| crystal | symmetry | system | functional | remark | result |
|---|---|---|---|---|---|
| amorphous SiO2 with 4.1 OH per nm² | - | tetrakis(dimethylamido)zirconium adsorbed on a full inhibitor layer of bis(dimethylamino)dimethylsilane (bound by SiMe2(NMe2)2 + H* → SiC4H12N* + C2H7N; 2.1 per nm²), 1.45 nm² cell | ωB97M-V//r²SCAN+rVV10 | not checked against measurements; one patch of a glass that a learned potential made; the slab has a lower form | molecular adsorption energy (negative if bound) -0.81 eV |
| Hg | R-3m | r2SCAN structure | HSE06 | the lattice has imaginary phonons at 295 K in one or more functionals | mean Fermi velocity 16.0 ×10⁵ m/s |
| gaseous SnH(OMe)3⁻ | - | doublet, anion of: hydridotrimethoxotin | ωB97X-D3(BJ) | - | Hirshfeld charge on the Sn atom 0.38 e; Hirshfeld charge on the lone H on the central Sn -0.13 e; least positive Hirshfeld charge on one methoxo ligand -0.43 e; most positive Hirshfeld charge on one methoxo ligand -0.38 e; Hirshfeld spin population on the Sn atom 0.56; Hirshfeld spin population on the lone H on the central Sn 0.05 |
| the reaction Ru(cyclo[C(C(CH3)2)CHCHC(CH3)CHCH])(chd)* → Ru(chd)* + cyclo[C(C(CH3)2)CHCHC(CH3)CHCH]* on Ru(0001) | - | chd: 1,3-cyclohexadiene | harmonic transition-state theory on optB88-vdW//rev-vdW-DF2 | the same calculation in rev-vdW-DF2 missed its lab check on barriers; the path may not begin at the reactant's pose; no saddle was found on the path | log10 of the backward rate constant in s⁻¹ (300 °C, per site at unit coverages) 4.3 |
| dissociation of adsorbed AlFI into adsorbed AlI and F on the Al/Ni-terminated NiAl(110) surface | - | - | harmonic transition-state theory on optB88-vdW//rev-vdW-DF2 | the same calculation in rev-vdW-DF2 missed its lab check on barriers | log10 of the forward rate constant in s⁻¹ (200 °C) 5.3; log10 of the forward rate constant in s⁻¹ (300 °C) 6.6; log10 of the forward rate constant in s⁻¹ (400 °C) 7.6; log10 of the backward rate constant in s⁻¹ (300 °C, per site at unit coverages) 12.4 |
| tetragonal P42/nmc ZrO2 with Y substituting 6.25% of the cation sites and charge-compensating vacancies on 1.56% of the O sites | - | on a (111) polar-phase template at +2% epitaxial strain, in its own energetically favored orientation, one Zr30Y2O63 quasirandom configuration | HSE06 on r²SCAN+rVV10 geometries | not checked against measurements; the tetragonal cell is distorted, and is tetragonal only on average | computed band gap (counting any defect levels) 5.61 eV |
| subsurface interstitial H under the Mo(110) surface | - | the most weakly bound atom of an adsorbed layer of 14.3 H atoms/nm² (8 per cell), with the others left on the surface, most stable site up to 2.15 Å deep | rev-vdW-DF2 | this method missed its lab check on pure metals | energy relative to H on the surface 1.05 eV |
| clean CoSi2(111) surface with Si–Co–Si trilayer termination | - | surface Si atom (bonded to 3 Co and 3 Si, and to F of the adsorbate; 0.1 Å above the adsorbate-free surface's top heavy atom) beside reacted hexafluorobutadiene (split into C4F5 (on Co and Si) and F (on Si)), surface coverage 0.91 nm⁻² | r²SCAN ΔSCF on r²SCAN+rVV10 geometries | its lab check passed, but had no case like this; other products may be lower | core-level Si 2p3/2 binding energy (from the Fermi level, calibrated to one measured line) 99.83 eV; core-level Si 2p3/2 binding-energy shift (relative to the substrate's own line) 0.44 eV; initial-state part of the Si 2p3/2 shift (relative to the substrate's own line) 0.30 eV; final-state (screening) part of the Si 2p3/2 shift (relative to the substrate's own line) 0.14 eV |
| wet-etch step in which HCl in water breaks the Ga-As bond of the GaAs cluster model GaCl2(H2O)-AsH2 | - | 3 more waters included explicitly, 1 mol dm⁻³ etchant with its components already associated, metal first takes up the new ligand | r²SCAN-D4/SMD//B3LYP-D4 | this method missed its lab check; includes the metal's uptake of water; the metal may hold too few waters | Gibbs energy of the reactant complex relative to the separated reactants (25 °C) 4.2 kJ/mol; Gibbs energy of the first transition state relative to the separated reactants (Ga-Cl forms, 25 °C) 43.6 kJ/mol; Gibbs energy of the first intermediate relative to the separated reactants (with the bond whole and a new group other than water on the metal, 25 °C) -16.5 kJ/mol; Gibbs energy of the second transition state relative to the separated reactants (H transfer, 25 °C) 24.5 kJ/mol; Gibbs energy of the second intermediate relative to the separated reactants (with the bond whole and a new group other than water on the metal, 25 °C) 5.9 kJ/mol; Gibbs energy of the product complex relative to the separated reactants (25 °C) -19.8 kJ/mol |
| 3C-SiC | F-43m | C-site Nb (Nb_C), net charge +1, off-centre Nb in the optimised geometry | r2SCAN | - | distance from Nb to Si (the 3 nearest Si among the neighbors of Nb and of its starting site) 2.29 Å; stretching force constant between Nb and Si (the 3 nearest Si among the neighbors of Nb and of its starting site) 17.8 eV/Å²; distance from Nb to C (the 3 nearest C among the neighbors of Nb and of its starting site) 2.38 Å; stretching force constant between Nb and C (the 3 nearest C among the neighbors of Nb and of its starting site) 5.3 eV/Å²; distance from Nb to Si (the 4th nearest Si among the neighbors of Nb and of its starting site) 2.70 Å; stretching force constant between Nb and Si (the 4th nearest Si among the neighbors of Nb and of its starting site) 5.1 eV/Å² |
| free-standing (210) slab of antipolar orthorhombic (Pbca) HfO2 with 8 cation layers | - | pristine surface, indexed using lattice parameters 10.0, 5.2 and 5.0 Å | r²SCAN+rVV10 | this method missed its lab check | change from the bulk in the spacing between cation layers 1 and 2 (counted from the surface, mean of both faces) -17.9 %; change from the bulk in the spacing between cation layers 2 and 3 (counted from the surface, mean of both faces) 8.3 %; change from the bulk in the spacing between cation layers 3 and 4 (counted from the surface, mean of both faces) -5.3 %; change from the bulk in the spacing between cation layers 4 and 5 (counted from the surface, mean of both faces) 2.9 % |
| zinc-blende SiGe | - | Si vacancy defect (Vac_Si), an ordered alloy, charge -2, spin 1, about C3v symmetry, nucleus: Ge with 4 Si at 2.40 to 2.41 Å, 4.1 Å from the atom with the most spin, mean of 3 alike | HSE06 | the ground state is unsure; the isotropic part lacks core polarization | principal ⁷³Ge hyperfine value (smallest in size) -3.14 MHz; principal ⁷³Ge hyperfine value (middle in size) -3.25 MHz; principal ⁷³Ge hyperfine value (largest in size) -5.35 MHz |